compound  space group  method  result
Mg₂Hg₃S₅  R3̄m, no. 166  optB86b-vdW  formation energy from the elements -0.7 eV/atom
BaHgSe₂  Amm2, no. 38  PET-MAD-S 1.6 (machine-learned potential)  Hill shear modulus 15.97 GPa; E_Hill 41.46 GPa; Hill-averaged Poisson ratio 0.298; longitudinal sound velocity vl (polycrystalline) 2.939 km s⁻¹; polycrystalline shear wave velocity 1.576 km s⁻¹; Debye temperature (elastic) 165.0 K